[r²SCAN+rVV10] ordered In0.5Ga0.5Te, 2D sheet: electron band mass = 0.29 m₀
[DFT-LDA] VAlCd4O8 (space group P2/m): electron band mass = 0.50 m₀
[DFT (PBE)] TiPbO3 (space group Pm-3m) (remark: doubtful): electron band mass = 0.70 m₀
[DFT (PBEsol)] NbZrSrKO6 (space group P4/nmm), +0.75% equibiaxial strain in (001) (remark: doubtful): electron band mass = 0.43 m₀
[DFT (r2SCAN)] Zn2CdMgS4 (space group P3m1): electron band mass = 0.20 m₀
[DFT-LDA] Zn5S4Se (space group R3m): electron band mass = 0.17 m₀
[DFT (PBEsol)] rhombohedral NbKO3, uniaxially strained by -1% along [11-20]: electron band mass = 0.51 m₀
[DFT (PBE)] GeSn2N4 (space group P21/m): electron band mass = 0.11 m₀
[DFT (PBEsol)] InSc3YN5 (space group Cm), -0.5% equibiaxial strain in (010): electron band mass = 0.38 m₀
[DFT (PBE)] Pt2RbCs3Cl12 (space group P-4m2) (remark: doubtful): electron band mass = 1.00 m₀
[DFT (PBE)] ScInGa2O6 (space group R3): electron band mass = 0.30 m₀
[DFT (PBE)] In2Sc5N7 (space group R-3m): electron band mass = 0.34 m₀
[DFT (r2SCAN)] ScGa3O6 (space group Cm), +2% biaxial strain in the (001) plane: electron band mass = 0.31 m₀
[DFT (r2SCAN)] CdBaAsF (space group P4/nmm), uniaxially strained by +2% along [001]: electron band mass = 0.26 m₀
[PBEsol+D3(BJ)] Ga4TeSeS2, 2D sheet: electron band mass = 0.20 m₀
[DFT (r2SCAN)] ordered Ba0.75Sr0.25Te (space group Pm-3m), uniaxially strained by +2% along [110]: electron band mass = 0.38 m₀
[DFT (PBE)] Pb4Sn2P2O13 (space group Imm2): electron band mass = 0.26 m₀
[DFT (PBEsol)] rhombohedral BiAlO3 (space group R3c), +2.4% uniaxial strain along [0001]: electron band mass = 0.40 m₀
[DFT-LDA] SbFeO2F2 (space group C2/c), +2% (100) biaxial strain, out-of-plane dimension fixed (remark: doubtful): electron band mass = 6.65 m₀
[mBJ] CdPO3 (space group R3), uniaxially strained by +2.4% along [0001]: electron band mass = 0.96 m₀
[DFT (r2SCAN)] HfTi2VO8 (space group P2) (remark: doubtful: the gap is so narrow that the bands may be inverted): electron band mass = 1.59 m₀
[revTPSS] ScLaB2S6 (space group R-3), lattice parameters set to LuScB2S6 values (remark: doubtful: the result may have an error that comes from the set-up or the analysis): electron band mass = 0.74 m₀
[DFT (PBE)] GaAlSc2O6 (space group Cm), +2.4% equibiaxial strain in (010): electron band mass = 0.54 m₀
[DFT (PBE)] InGaSSe, sheet, +2% uniaxial strain along a shortest lattice vector: electron band mass = 0.20 m₀
[DFT (PBEsol)] La5ScO9 (space group P3m1): electron band mass = 1.38 m₀
[GLLB-SC] matlockite-type BaFCl (space group P4/nmm): electron band mass = 0.58 m₀
[DFT-LDA] InBN2 (space group Pmm2) (remark: doubtful: the gap is so narrow that the bands may be inverted): electron band mass = 0.19 m₀
[DFT (r2SCAN)] chalcopyrite MgSiN2 (space group I-42d): electron band mass = 0.42 m₀
[PBE+D3(BJ)] SnSSe (space group P-3m1): electron band mass = 0.32 m₀
[DFT-LDA] Sb2WO6 (space group Aea2) (remark: doubtful): electron band mass = 1.34 m₀
[DFT (PBE)] TiZrLaLiO6 (space group P2/m): electron band mass = 0.75 m₀
[DFT (PBEsol)] ZrAl2BaO6 (space group P21/m), at p = 6 GPa: electron band mass = 0.63 m₀